Calculated properties

According to r2SCAN+rVV10, the reaction O-Sn(NMe2)3* + H2O + H2O → O-Sn(NMe2)2(OH)* + HNMe2 + H2O (co-reactant's ligand exchange; following O-H* + Sn(NMe2)4 → O-Sn(NMe2)3* + HNMe2; the grafted Sn is bonded to one O of the surface) on silanol-terminated SiO2(101) in the α-cristobalite structure, αOH = 4.9 OH/nm² (single silanols only) (in-plane supercell area 1.63 nm²) has a lower bound on the TS imaginary frequency of 654 cm^-1.

At the r2SCAN+rVV10 level, the reaction Si3H8(g) + H* → SiH3* + Si2H6(g) (exchange with a surface group; the molecule's Si atom gives one of its own H atoms to the leaving group, and takes the surface's) at a surface Si atom on H-covered Si(001)-2×1, strained by +1.5% in its plane (in-plane supercell area 2.44 nm²) (remark: the saddle covers only part of the step) shows a lower bound on the TS imaginary frequency of 60 cm^-1.